First-principles data

Formula; Symmetry; Case; Theory; Remark; Result
Ir(MeCp)(cod) adsorbed on Ir(211) precovered with 7.7 O per nm²; -; 1.82 nm² cell, cod: 1,5-cyclooctadiene; r2SCAN+rVV10//rev-vdW-DF2; "the same calculation in rev-vdW-DF2 missed its lab check on clean surfaces; an adsorbed state may be short-lived; it binds differently on the clean surface"; weakening of adsorption relative to the clean surface (positive if weaker) 2.31 eV
the aqueous cleavage of the Si-O bond of SiF3-OSi(OH)F2 (a cluster model of SiO2) by HF with H3O⁺; -; 3 further explicit waters, etchant at 1 mol/L, its parts already together, associative path; r2SCAN-D4/SMD//B3LYP-D4; "this method missed its lab check; in ωB97M-V/SMD it lies below a neighboring minimum, so is no barrier from that side"; "G(TS3, H transfer) − G(isolated reactants) at 25 °C 20.1 kJ/mol; TS4 Gibbs energy ΔG referenced to the separate reactants at 25 °C (Si–O bond rupture) 35.3 kJ/mol"
amorphous In-Ga-Zn oxide (In:Ga:Zn = 1:1:4); -; "In atom (bonded to 5 O; 3.86 Å from the defect) at interstitial H (charge +1; as a hydroxyl; nearest metals Zn at 2.3 Å, Ga at 2.4 Å, Ga at 2.7 Å, Zn at 2.8 Å and Zn at 3.2 Å)"; LAK on r2SCAN geometries; "such values missed their lab check, which had only other elements; a learned potential made the glass; includes a lasting rearrangement of the glass"; nuclear quadrupole interaction constant C_Q(¹¹⁵In) 169 MHz
ruthenium metal; P63/mmc, hexagonal; cleavage through a sheet of interstitial O in the (0001) plane, O coverage 3.95 atoms nm⁻² or 1 per 4 primitive 1×1 cells, no net cell charge, cleavage through a 2.13 Å interlayer gap; DFT (r2SCAN); not checked against measurements; "change in relaxed work of separation per O atom (bulk-to-surface segregation energy, negative if embrittling) -4.06 eV; relative change in relaxed work of separation with respect to the pure crystal -44.7 %; Griffith work of fracture after relaxation (both fracture surfaces together) 3.17 J/m²"
the gas-phase dissociative electron attachment e⁻ + SiFClBr → SiClBr⁻ + F; -; -; B2GP-PLYP-D3(BJ)//ωB97X-D3(BJ); not checked against measurements; thermochemical onset at 0 K 3.34 eV
4H-SiC (P63mc) with Sb on 2.78% of the C sites (1.3×10²¹ cm⁻³); -; periodic array of neutral dopants, site beside 4 Si (hexagonal), at the undoped r2SCAN lattice, site symmetry 3m, no spin-orbit coupling; TASK on r2SCAN geometries; "the same calculation in HSE06 missed its lab check; another form is close in energy, and other methods may prefer it"; "electron optical mass parallel to c for the rigid-band host at equal carrier concentration 0.631 m0; basal-plane (⊥ c) electron conductivity mass of the pristine host under equivalent rigid-band n-type doping 0.369 m0"
isolated slab with 7 metal-atom layers built from bulk ferroelectric Pca21 HfO2 in the (011) orientation; -; polar axis [001], no adsorbates; LDA on r2SCAN+rVV10 geometries; "not checked against measurements; includes the effect of the field from its faces' net charge; it may have no barrier to the lower form; only metastable"; "slab energy in excess of the bulk crystal divided by the total area of both surfaces 2.013 J/m²; E_rel (reference: bulk monoclinic P21/c) 715.2 meV per cation"
aluminum antimonide; F-43m, cubic; intrinsic stacking fault on (111), ε_∥ = +2% (biaxial, in-plane, tension positive); LDA on r2SCAN geometries; -; fault-induced potential step ΔV (electron potential energy), crossing towards the cation face 0.015 eV
additional iridium atom in the amorphous MoN matrix; -; atom relaxed after insertion at the largest voids, unweighted mean over sites; DFT (r2SCAN); "not checked against measurements; a learned potential made the glass"; incorporation energy with respect to bulk Ir 1.18 eV
a-Si3N4 with 4.3 NH2/nm² and 4.3 NH/nm²; -; "surface Si atom (bonded to 3 N, and to F of the adsorbate; 1.8 Å below the adsorbate-free surface's top heavy atom; Si-N 1.73 to 1.76 Å, Si-adsorbate F 1.61 Å) beside reacted F2 (split into 2 × F (on Si)), adsorption density 0.86 nm⁻²"; r2SCAN on r2SCAN+rVV10 geometries; "one small patch, and a learned potential made the glass; the surface is metastable, as it has a lower form; other products may be lower"; "Bader atomic charge q(Si) in the electronic ground state 3.10 e; Si Bader charge (core-hole state, incl. hole charge) 3.05 e"
gaseous OsOCl4⁺; -; doublet, cation of: tetrachlorooxoosmium; ωB97X-D3(BJ); -; "net Hirshfeld charge on the Os atom 0.71 e; net Hirshfeld charge on the O atom -0.02 e; per-atom Cl Hirshfeld charge 0.08 e; spin population (Hirshfeld) of the osmium atom 0.63; spin population (Hirshfeld) of the oxygen atom -0.04; Hirshfeld spin population per Cl atom 0.10"
interstitial F at the Σ9 symmetric tilt grain boundary (221)[1-10] in RuAl (CsCl prototype); -; preferred segregation site, areal solute density 1/0.80 nm⁻²; DFT (r2SCAN); -; "solute-to-nearest-Al distance for the F solute 1.85 Å; solute-to-nearest-Ru distance for the F solute 2.37 Å; Q_Bader(F solute) -0.95 e; F solute Voronoi volume 12.0 Å^3"
amorphous 4:2:3 indium-gallium-zinc oxide; -; nearest metal to an H on metal at an O vacancy holding one H (charge +1); DFT (r2SCAN); "such values missed their lab check; a learned potential made the glass; some sites include a lasting rearrangement of the glass"; "average magnitude of C_Q(⁶⁷Zn) over 4 such Zn sites 21.3 MHz; min abs(C_Q) of ⁶⁷Zn over 4 sites where the atom is Zn 16.7 MHz; ⁶⁷Zn C_Q magnitude (max of 4 Zn sites) 26.8 MHz; standard deviation (1σ) of the magnitude of the ⁶⁷Zn quadrupolar coupling constant C_Q over 4 Zn sites 4.9 MHz; mean absolute ⁷¹Ga quadrupolar coupling constant C_Q over 7 sites where that atom is Ga 20.7 MHz; ⁷¹Ga QCC magnitude (C_Q), min. of 7 sites where the metal is Ga 11.3 MHz"
wurtzite aluminum nitride; -; P substitutional on Al, charge -3, spin 1/2, about C1 symmetry, nucleus: Al with 4 N at 1.85 to 1.90 Å, 5.64 Å from the atom with the most spin; PBEsol on HSE06 geometries; this charge is never the stable one; "²⁷Al quadrupolar coupling constant 3.18 MHz; local spin population from Voronoi analysis 0.003 electrons"
gas-phase dissociative ionization e⁻ + HfF4(NCMe) → HfF3(NCMe) + F⁺ + 2 e⁻; -; NCMe: acetonitrile; PBE0-D3(BJ)//ωB97X-D3(BJ); not checked against measurements; thermochemical onset at 0 K 23.65 eV
GaN in the flat-layer P6_3/mmc-type hexagonal structure (planarity imposed), 4.17% of cation sites occupied by Sc; -; fully relaxed, single Ga46Sc2N48 SQS; DFT (LDA); -; "unit-cell parameter a 3.297 Å; c 4.645 Å"